With r2SCAN+rVV10, we obtain for Cs2CuAcCl6 in Fm-3m a formation enthalpy of -2.19 eV atom⁻¹.